Simulation summary

* W-site Al at the symmetric tilt grain boundary with (112) boundary plane and [1-10] tilt axis in C11b WSi2, areal solute density 1/0.82 nm⁻²: r²SCAN (remark: not checked against measurements) minimum segregation energy over all sites, relative to a substitutional site in bulk WSi2 (negative if bound) -1.36 eV
* Ru substituting for W at the coincidence interface of tetragonal WSi2(110) with Si-terminated 3C-SiC(111), substitutional on W (1.3 Å from the interface plane, one solute per 0.71 nm²), 4:9 commensurate cells, misorientation 0.2°, SiC strains -1.7% and -2.5%: r²SCAN (remark: not checked against measurements; an idealized interface, with no sites tried inside the SiC) segregation energy relative to a substitutional site in bulk WSi2 (negative = favorable segregation) -1.63 eV